Computed values

## LiNiO2 (Fd-3m)
GGA-PBE results
magnetic moment: 0.2 μ_B/atom

## Ge1 N8 Si5 (Pm, No. 6), +0.75% biaxial strain in the (001) plane
HSE06@PBE results
theoretical E_gap: 5.3 eV

## Cd1 Mg2 O4 Zn1 (P3m1, No. 156), P3m1 order with 10% unlike pairs
GGA-PBE results
ρ_calc: 4.507 g/cm3
average distance from each atom to its closest neighbor: 2.015 Å
cell length a: 3.363 Å
unit-cell edge length c: 21.84 Å

## Al3 Ga2 In1 P6 (P31m, No. 157)
PET-MAD-S 1.6 (machine-learned potential) results
minimum optical phonon frequency ω_min at the Γ point (imaginary modes negative): 88.22 1/cm